YSc5AlN7 (space group R3m), uniaxial strain ε = -1% along [1-100] by GGA-PBEsol => softest optical mode frequency at q = 0 (negative if unstable) 86.78 cm⁻¹